We ran PBEsol on CdZn3S4 (Amm2) and found that its orientationally averaged effective hole mass (harmonic average) is 0.358 mₑ.
We ran PBEsol on Sc4AlBN6 (P3m1) (in the Ga4AlBN6 lattice) and found that its orientationally averaged effective hole mass (harmonic average) is 2.082 mₑ.
We ran LDA on antiperovskite Ca3NSb (remark: doubtful: the gap is so narrow that the bands may be inverted) and found that its orientationally averaged effective hole mass (harmonic average) is 0.130 mₑ.
We ran PBEsol on MgCd2ZnS4 (P3m1) and found that its orientationally averaged effective hole mass (harmonic average) is 0.443 mₑ, its modulus of rigidity (Hill average) is 19.48 GPa, its E_Hill is 52.97 GPa, its elastic constant C11 is 88.22 GPa and its elastic constant C12 is 50.66 GPa.
When SrGa2PbO6 (R-3) (at 3 GPa) is calculated with r2SCAN (remark: doubtful), the orientationally averaged effective hole mass (harmonic average) is 2.220 mₑ.
We ran PBE on InGaS3 (C2/m) (remark: doubtful) and found that its orientationally averaged effective hole mass (harmonic average) is 1.136 mₑ.
We ran PBE+D3(BJ) on K2Ge2Br3I3 (Cm) and found that its orientationally averaged effective hole mass (harmonic average) is 0.075 mₑ.
We ran WC on α-bismuth niobate (shear strain of +1.5% between the [100] and [010] directions) and found that its orientationally averaged effective hole mass (harmonic average) is 2.196 mₑ.
We ran PBEsol on Sc2AlGaN4 (P3m1) (-3.6% axial strain along [1-100] at fixed cross-section) and found that its orientationally averaged effective hole mass (harmonic average) is 4.934 mₑ, its strain energy is 14.09 meV/atom and its σ (uniaxial, tension positive) is -9.944 GPa.
When In2GaP3 (P3m1) (+1.5% axial strain in the [0001] direction) is calculated with PBEsol, the orientationally averaged effective hole mass (harmonic average) is 0.130 mₑ, the strain energy is 2.014 meV/atom and the σ (uniaxial, tension positive) is 1.824 GPa.
We ran r2SCAN+rVV10 on CdSnO2 (P4mm) (at 3 GPa) and found that its orientationally averaged effective hole mass (harmonic average) is 0.640 mₑ.
We ran optB88-vdW on Pb2TiHfO6 (Pmm2) (-3% (001) biaxial strain, out-of-plane dimension fixed) (remark: doubtful) and found that its orientationally averaged effective hole mass (harmonic average) is 0.460 mₑ.
When Zn4HfSiO8 (I-4) is calculated with r2SCAN (remark: doubtful), the orientationally averaged effective hole mass (harmonic average) is 3.250 mₑ.
We ran PBE on 3R-ScAgO2 and found that its orientationally averaged effective hole mass (harmonic average) is 0.740 mₑ.
We ran LAK on BaSrZr2O6 (P4/mmm) (remark: doubtful) and found that its orientationally averaged effective hole mass (harmonic average) is 1.328 mₑ.
When LiBiO3 (R-3c) is calculated with PBE (remark: doubtful), the orientationally averaged effective hole mass (harmonic average) is 3.099 mₑ.
We ran r2SCAN on GaAl3N4 (P-4m2) (-3.6% biaxial strain in the (110) plane, other dimensions held) (remark: doubtful) and found that its orientationally averaged effective hole mass (harmonic average) is 0.718 mₑ.
When Sr2ZrSnO6 (I4/m) (+0.75% biaxial strain in the (001) plane) is calculated with r2SCAN (remark: doubtful), the orientationally averaged effective hole mass (harmonic average) is 2.178 mₑ.
When SnSi5C6 (Cm) (+2.4% (001) biaxial strain, out-of-plane dimension fixed) is calculated with PBE, the orientationally averaged effective hole mass (harmonic average) is 0.561 mₑ.
We ran LDA on MgGeO2 (P4mm) (remark: doubtful) and found that its orientationally averaged effective hole mass (harmonic average) is 3.047 mₑ.
We ran GLLB-SC on CdZnS2 (P3m1) (+3% axial strain in the [11-20] direction) and found that its orientationally averaged effective hole mass (harmonic average) is 0.495 mₑ.
When YSc2In2N5 (R-3m) is calculated with PBE, the orientationally averaged effective hole mass (harmonic average) is 0.429 mₑ.
When Cs2KInI6 (Fm-3m) (+2.4% equibiaxial strain in (001)) is calculated with PBE (remark: doubtful), the orientationally averaged effective hole mass (harmonic average) is 1.301 mₑ.
We ran GFN1-xTB (tight binding) on B6N5Sb (R32) (remark: doubtful: it relaxed to a cell whose proportions differ from the given one's by over 8%) and found that its orientationally averaged effective hole mass (harmonic average) is 0.641 mₑ.